Computed values

Task: estimate the GLLB-SC result for Ba3Se2Te [P-3m1, trigonal].
Answer: hole mass (harmonic mean over directions) 0.621 m_e

Task: estimate the GGA-PBEsol result for Al2SSe3Zn [Cm, monoclinic].
Answer: static dielectric constant 9

Q: What does HSE give for CuRhSnTi [F-43m, cubic]?
A: The lowest optical phonon at the zone centre (negative if imaginary) is 114.2 cm⁻¹.

Task: estimate the GGA-PBEsol result for BrCd2ClF4Rb2 [I4mm, tetragonal].
Answer: lowest optical phonon at the zone centre (negative if imaginary) 55.92 cm⁻¹, mean electronic relative permittivity 2.617, long-wavelength refractive index (mean over directions) 1.618 and birefringence (extraordinary less ordinary index) 0.060

Task: estimate the HSE12 result for CGe3PbSi3 [R3m, rhombohedral].
Answer: density of states within about 0.2 eV of the Fermi level 0.022 states/eV per atom

Task: estimate the r²SCAN result for Au3Ag [Pmm2] (at 3 GPa) (remark: without LO-TO splitting).
Answer: highest zone-center phonon frequency 158 cm-1

Task: estimate the GGA-PBEsol result for SrCa2Se3 [P-3m1].
Answer: mean electron effective mass 0.37 m_e

Task: estimate the r²SCAN result for As5Ga6Sb [P-4m2, tetragonal].
Answer: lowest optical phonon at the zone centre (negative if imaginary) 49.65 cm⁻¹, mean lattice thermal conductivity at 300 K 25.11 W/(m K), lattice thermal conductivity across the c axis at 300 K 28.40 W/(m K) and mean lattice thermal conductivity at 300 K with a single isotope of each element 25.64 W/(m K)